PBEsol predicts that a sheet of AsP in C2/m (3 layers) has an electron affinity of 4.51 eV. HSE06 predicts that the orthorhombic CoAsS(010) surface in Pca2$_1$ (11.0 Å film) has an electron affinity of 4.50 eV. r2SCAN predicts that the tetragonal LaInOSe$_2$(100) surface in P4/nmm (6.1 Å film) has an electron affinity of 3.28 eV. HSE06 predicts that the orthorhombic HgS(001) surface in Pmmn (12.4 Å film) has an electron affinity of 5.44 eV. HSE06 predicts that a nanosheet of AlPSiS (remark: doubtful) has an electron affinity of 4.16 eV. rVV10 predicts that a sheet of YInI6 in C2 (2 layers) has an electron affinity of 5.03 eV. r2SCAN gives a neutral Br vacancy in a sheet of LuH2Br (32-atom cell) an electron affinity of 3.48 eV. HLE17 gives a sheet of HfSn2S2Se4 in C2/m (2 layers) an electron affinity of 6.80 eV. LDA predicts that a nanosheet of rhombohedral WSTe in R3m (2 layers) (remark: doubtful) has an electron affinity of 3.33 eV. optB88-vdW gives the trigonal BaCa$_2$P$_2$(10-11) surface in P-3m1 (10.8 Å film) an electron affinity of 1.88 eV. HSE06 gives the orthorhombic ordered Sr$_{0.5}$Ca$_{1.5}$Ge(110) surface in Pmc2$_1$ (8.5 Å film) an electron affinity of 2.14 eV. LDA predicts that the monoclinic Ag$_2$CdSiSSe$_3$(010) surface in Cm (8.2 Å film) has an electron affinity of 4.71 eV. AM05 gives the alpha-quartz GeO$_2$(10-11) surface in P3$_1$21 (6.9 Å film) an electron affinity of 5.70 eV. HISS predicts that the monoclinic LaBS$_3$(100) surface in P2$_1$/m (15.1 Å film) has an electron affinity of 3.59 eV. PBEsol predicts that a thin (101)-oriented layer of Ra$_2$TeH$_2$ (about 8 Å thick (on the ordered crystal's own axes), with I for the outermost H) has an electron affinity of 2.03 eV. PBEsol+D3 predicts that a nanosheet of trigonal InSiTe$_3$ in P-31m (2 layers) has an electron affinity of 4.56 eV. r2SCAN gives a thin (010)-oriented layer of BeZnS$_2$ (about 7 Å thick ({110} on the underlying cubic axes), with Se for the outermost S) an electron affinity of 3.04 eV. r2SCAN gives the monoclinic In$_2$S$_3$(100) surface in P2$_1$/m (12.4 Å film) an electron affinity of 5.70 eV. HISS+SOC predicts that the monoclinic BiAlTe$_3$(110) surface in P2$_1$/m (11.1 Å film) has an electron affinity of 4.69 eV. HSE06 gives a neutral Co-site vacancy (VCo) in a sheet of CoCl$_3$ (32-atom cell) (remark: doubtful: the cell isn't fully relaxed) an electron affinity of 7.37 eV. v2-sregTM gives the hexagonal BaCuBi(11-20) surface in P-6m2 (11.6 Å film) an electron affinity of 3.21 eV. HISS predicts that the cubic CrAsTe(001) surface in P2$_1$3 (6.3 Å film) (remark: doubtful: the k-points may have missed a band edge, or a crossing of bands) has an electron affinity of 4.64 eV. HISS gives the monoclinic La$_2$Si$_2$O$_7$(110) surface in C2/m (5.7 Å film) an electron affinity of 1.18 eV. HISS predicts that the orthorhombic SrAu$_2$SiSe$_4$(010) surface in I222 (15.4 Å film) has an electron affinity of 3.71 eV.